Calculations on MgMnO3 (R-3) with r2SCAN+rVV10 yield a modulus of rigidity of 103 GPa and a Young's modulus of 262 GPa.